formula	space group	method	result
Ca₂DyRuO₆	C2/m, no. 12	r²SCAN+rVV10	density ρ 5.70 g/cm^3; E_hull (compound itself excluded from the hull) 38 meV atom⁻¹
Pr₂GaSe	Cmcm, no. 63	r²SCAN	density ρ 6.53 g/cm^3; E_hull (compound itself excluded from the hull) 14 meV atom⁻¹; DOS at the Fermi level 0.45 per eV per atom
Ga₈Sb₇N	F-43m, no. 216	r²SCAN+rVV10	density ρ 5.72 g/cm^3; E_hull (compound itself excluded from the hull) 198 meV atom⁻¹; cohesive energy 3.11 eV atom⁻¹; DOS at the Fermi level 0.24 per eV per atom
LaB₁₂	Fm-3m, no. 225	r²SCAN	density ρ 4.02 g/cm^3; E_hull (compound itself excluded from the hull) 149 meV atom⁻¹; cohesive energy 6.21 eV atom⁻¹; DOS at the Fermi level 0.08 per eV per atom
BaAu₅Ga₃	Cmcm, no. 63	r²SCAN	density ρ 11.71 g/cm^3; E_hull (compound itself excluded from the hull) 26 meV atom⁻¹; cohesive energy 3.50 eV atom⁻¹; DOS at the Fermi level 0.34 per eV per atom
CrW₁₇Se₃₆	P-6m2, no. 187	HSE06+D3	density ρ 9.68 g/cm^3; E_hull (compound itself excluded from the hull) 31 meV atom⁻¹
Sc₆Ru₇Al₁₆	Fm-3m, no. 225	r²SCAN+rVV10	density ρ 5.04 g/cm^3; E_hull (compound itself excluded from the hull) 15 meV atom⁻¹; cohesive energy 5.25 eV atom⁻¹; DOS at the Fermi level 0.58 per eV per atom
half-Heusler LiGaSn	-	r²SCAN+rVV10	density ρ 5.19 g/cm^3; E_hull (compound itself excluded from the hull) -54 meV atom⁻¹; cohesive energy 3.02 eV atom⁻¹; DOS at the Fermi level 0.03 per eV per atom